Simulation summary

According to PBE, ScTaC$_{2}$ (space group R$\bar{3}$m) has a density of states within about 0.2 eV of the Fermi level of 0.144 states/eV per atom. According to LDA, Fe (space group Fm$\bar{3}$m) (remark: doubtful) has a density of states within about 0.2 eV of the Fermi level of 1.606 states/eV per atom and a mean Fermi velocity of 3.786 10⁵ m/s. According to PBE, the (100) surface of GaAl5 (space group C2/m) (18.1 Å film) has a density of states within about 0.2 eV of the Fermi level of 0.436 states/eV per atom. According to PBEsol, the (001) surface plane of Ti$_{2}$NbN$_{3}$ (space group Immm) (d$_{slab}$ = 18.2 Å) has a density of states within about 0.2 eV of the Fermi level of 0.429 states/eV per atom. According to PBEsol, TiCuAl$_{2}$ (space group Pmn2$_{1}$) has a density of states within about 0.2 eV of the Fermi level of 0.531 states/eV per atom. At the LDA level, the (100) surface of CoNi2Si6 (space group Immm) (3.8 Å film) (remark: doubtful) shows a density of states within about 0.2 eV of the Fermi level of 0.325 states/eV per atom. At the r2SCAN level, the (110) surface plane of CoAu (space group P4/mmm) (d$_{slab}$ = 3.9 Å) shows a density of states within about 0.2 eV of the Fermi level of 0.561 states/eV per atom, a spin polarisation near the Fermi level of -48.87 % and a largest spin moment on one atom of 2.041 μB. According to PBEsol, a (100) film of Pt2NiTe3 (about 8 Å thick (on the ordered crystal's own axes), with S for the outermost Te) (remark: doubtful) has a density of states within about 0.2 eV of the Fermi level of 0.374 states/eV per atom. At the PBE level, the (001) surface plane of C49 TiSi$_{2}$ (d$_{slab}$ = 5.3 Å) shows a density of states within about 0.2 eV of the Fermi level of 0.484 states/eV per atom. At the PW91 level, the (010) surface plane of IrPtSi$_{2}$ (space group P2$_{1}$/m) (d$_{slab}$ = 5.4 Å) shows a density of states within about 0.2 eV of the Fermi level of 0.437 states/eV per atom. At the PBE level, the (11$\bar{2}$0) surface plane of TaSiC$_{2}$ (space group P3m1) (d$_{slab}$ = 6.4 Å) shows a density of states within about 0.2 eV of the Fermi level of 0.276 states/eV per atom. At the LDA level, the (11$\bar{2}$0) surface plane of Mo$_{3}$CrN$_{4}$ (space group P$\bar{6}$m2) (d$_{slab}$ = 7.0 Å) (remark: doubtful) shows a density of states within about 0.2 eV of the Fermi level of 0.608 states/eV per atom. According to PBE, a slab cut parallel to the (110) plane of CoFe (t ≈ 10 Å, outermost Fe atoms replaced with Ga) has a density of states within about 0.2 eV of the Fermi level of 0.542 states/eV per atom, a spin polarisation near the Fermi level of -18.73 % and a largest spin moment on one atom of 2.796 μB. According to PBE, the (111) surface plane of fcc Pd (d$_{slab}$ = 4.6 Å) has a density of states within about 0.2 eV of the Fermi level of 2.407 states/eV per atom. At the r2SCAN level, a slab cut parallel to the (110) plane of CoSi$_{2}$ (around 9 Å in thickness) shows a density of states within about 0.2 eV of the Fermi level of 0.525 states/eV per atom. According to r2SCAN, the (10$\bar{1}$0) surface plane of delta-AuSn (space group P6$_{3}$/mmc) (d$_{slab}$ = 7.6 Å) has a density of states within about 0.2 eV of the Fermi level of 0.534 states/eV per atom.